Simulation summary

A neutral vacant Zn site in barium zinc sulfide Ba2ZnS3 in Pnma (supercell of 48 atoms) was studied in AM05 (remark: doubtful: the moment doesn't fit the electron count, so bands are partly filled on this k-mesh), where its net spin moment of the cell equals 1.895 μB and its largest spin moment on one atom equals 0.481 μB.